MnTl<sub>2</sub>CsBr<sub>6</sub> (P2<sub>1</sub>/c) by r2SCAN+U+rVV10 -> formation energy -1.1 eV atom⁻¹
Au<sub>8</sub>Cu<sub>4</sub>Sr (I4/mmm) by r2SCAN meta-GGA -> formation energy -0.2 eV atom⁻¹
CoVTe2 (P21/c) by r2SCAN+rVV10 -> formation energy -0.3 eV atom⁻¹
FeMgP<sub>4</sub>O<sub>12</sub> (C2/c) by r2SCAN+U -> formation energy -2.5 eV atom⁻¹
D019 Co<sub>3</sub>Ti (P6<sub>3</sub>/mmc) by r2SCAN meta-GGA -> formation energy -0.1 eV atom⁻¹
CsPdPb2 (Cmcm) by r2SCAN meta-GGA -> formation energy -0.3 eV atom⁻¹
Al<sub>2</sub>AgLi<sub>2</sub> (R-3m) by r2SCAN meta-GGA -> formation energy -0.2 eV atom⁻¹
CsMg4Mn6O15 (Im-3m) by r2SCAN+U -> formation energy -2.3 eV atom⁻¹
Ba<sub>3</sub>P (Cmcm) by r2SCAN+rVV10 -> formation energy -0.7 eV atom⁻¹
Zn<sub>4</sub>Au<sub>3</sub>Ca<sub>2</sub>Ge (P-4m2) by r2SCAN meta-GGA -> formation energy -0.5 eV atom⁻¹
Zn<sub>5</sub>AgPd<sub>2</sub>Mg<sub>2</sub> (P4/mbm) by r2SCAN meta-GGA -> formation energy -0.3 eV atom⁻¹
PtRh<sub>4</sub>La<sub>2</sub>Sb<sub>3</sub> (P-4m2) by r2SCAN meta-GGA -> formation energy -0.9 eV atom⁻¹
Nb<sub>2</sub>MgC (P6<sub>3</sub>/mmc) by r2SCAN meta-GGA -> formation energy -0.3 eV atom⁻¹
ordered MnFe<sub>2</sub>Ge<sub>0.5</sub>Si<sub>0.5</sub> (R-3m) by r2SCAN meta-GGA -> formation energy -0.1 eV atom⁻¹
Mn<sub>2</sub>Yb<sub>5</sub>O<sub>12</sub> (C2/m) by r2SCAN+U -> formation energy -3.0 eV atom⁻¹
Nb<sub>2</sub>CoSrN<sub>4</sub> (Cmcm) by r2SCAN meta-GGA -> formation energy -1.0 eV atom⁻¹